First-principles data

Task: estimate the r2SCAN+rVV10 shifted to the HSE06 gap result for C22H17As [P21].
Answer: theoretical energy difference ΔE (absorption onset minus band gap) 0.04 eV, E_onset (direct absorption, α = 10/μm) 2.64 eV, α at 589 nm (direct transitions only) 0.00 per μm and ideal solar cell efficiency for a 0.5 μm thick absorber with direct absorption only 9.0 %